compound; symmetry; system; theory; remark; result
LaYAl₂O₆; #121; -; PBE; doubtful; m_h* (harmonic average over directions) 1.094 mₑ
Sc2Ge2S5; P-3m1; -; vdW-DF-cx; -; m_h* (harmonic average over directions) 0.496 mₑ
Ta₂O₅; #59; -1.5% uniaxial strain along [001], other dimensions held; PBEsol; -; m_h* (harmonic average over directions) 2.067 mₑ
K₂TaNbO₆; #123; +3.6% shear strain between [001] and [100]; PBE; doubtful; m_h* (harmonic average over directions) 1.494 mₑ
AlB₅N₆; #189; -3% uniaxial strain along [1-100]; PBE+D3; -; m_h* (harmonic average over directions) 1.091 mₑ
MgZnSn2O6; R3; +3.6% biaxial strain in the (0001) plane, other dimensions held; PBE+D3; doubtful; m_h* (harmonic average over directions) 2.229 mₑ
TlLi₃H₈N₄; #82; -; LDA; -; m_h* (harmonic average over directions) 2.666 mₑ
LaTaO₄; #13; +0.5% uniaxial strain along [001]; r2SCAN+rVV10; -; "m_h* (harmonic average over directions) 1.907 mₑ; strain energy 0.197 meV/atom; σ (uniaxial, tension positive) 0.940 GPa"
NaLaZr₂O₆; #38; -; r2SCAN; -; m_h* (harmonic average over directions) 1.479 mₑ
TiSi2O6; C2; +1.6% uniaxial strain along [010], other dimensions held; PBEsol; -; m_h* (harmonic average over directions) 2.696 mₑ
rock-salt LiCl; -; +1.6% biaxial strain in the (110) plane; rSCAN; -; "m_h* (harmonic average over directions) 1.172 mₑ; strain energy 1.409 meV/atom; ⟨σ_∥⟩ (tension positive) 1.187 GPa"
PbHgI₄; #166; -; r2SCAN+rVV10; -; m_h* (harmonic average over directions) 0.892 mₑ
W₃S₅Se; -; two-dimensional crystal, +2.25% uniaxial strain along a shortest lattice vector; GFN1-xTB (tight binding); doubtful; m_h* (harmonic average over directions) 0.688 mₑ
Sc₃AlO₆; #8; on the lattice of Ga3AlO6; PBEsol; -; m_h* (harmonic average over directions) 1.737 mₑ
ZrTiN₂O; #9; -; PBE; -; m_h* (harmonic average over directions) 1.484 mₑ
Pb₂SnZr₃O₉; #164; on the lattice of Pb2SnTi3O9; PBEsol; -; m_h* (harmonic average over directions) 0.360 mₑ
SnSi₅C₆; #156; +0.75% biaxial strain in the (0001) plane; GFN1-xTB (tight binding); -; "m_h* (harmonic average over directions) 1.225 mₑ; strain energy 1.966 meV/atom; ⟨σ_∥⟩ (tension positive) 3.590 GPa"
ScSbSe₂Te; #160; -; LDA; -; "m_h* (harmonic average over directions) 0.679 mₑ; G_VRH 23.55 GPa; Young's modulus (Voigt–Reuss–Hill average) 58.98 GPa; elastic tensor component C11 89.05 GPa; elastic tensor component C12 29.71 GPa"
Mg₄Cd₄S₅Se₃; #160; on the lattice of Mg4Zn4S5Se3; PBE; -; m_h* (harmonic average over directions) 0.447 mₑ
LaZrNO2; I212121; -; r2SCAN; -; m_h* (harmonic average over directions) 1.263 mₑ
LaBiFe₂O₆; #146; -3% biaxial strain in the (11-20) plane; PBE; doubtful; "m_h* (harmonic average over directions) 1.918 mₑ; strain energy 13.93 meV/atom"
Y₂ScTaO₇; #65; -; PBE; -; m_h* (harmonic average over directions) 1.605 mₑ
BaPb2Sn3O9; P4/mmm; +4.5% uniaxial strain along [110]; r2SCAN+rVV10; doubtful; m_h* (harmonic average over directions) 1.411 mₑ
Sc2In2AlN5; R3m; +1.6% biaxial strain in the (0001) plane, other dimensions held; PBEsol; -; "m_h* (harmonic average over directions) 0.607 mₑ; strain energy 8.514 meV/atom; ⟨σ_∥⟩ (tension positive) 7.666 GPa"